{"compound": "triclinic Li2Mg2Si4O11", "space_group": "P-1", "method": "r2SCAN", "elastic constant (C45) [GPa]": 2.1, "elastic constant (C46) [GPa]": -5.0, "elastic constant (C56) [GPa]": -20.9}
{"compound": "monoclinic Ni-Cu-Au compound NiCu8Au2", "space_group": "C2/m", "method": "r2SCAN", "field gradient Vzz (Ni) [×10²¹ V/m²]": -0.42, "field gradient's asymmetry (Ni)": 0.84, "quadrupole coupling size (Ni) [MHz]": 1.66, "highest NQR line (Ni) [MHz]": 0.923}
{"compound": "rhombohedral Na2BeGeCl6", "space_group": "R3", "method": "r2SCAN+rVV10 shifted to the HSE06 gap", "refractive index at 589 nm (across c)": 1.80, "refractive index at 589 nm (along c)": 1.74}
{"compound": "Na2BeSiO4", "space_group": "P21/c", "method": "r2SCAN", "mean Bader basin volume (Na) [Å³]": 8.3, "mean Bader basin volume (Be) [Å³]": 1.4, "mean Bader basin volume (Si) [Å³]": 2.8, "mean Bader basin volume (O) [Å³]": 16.3}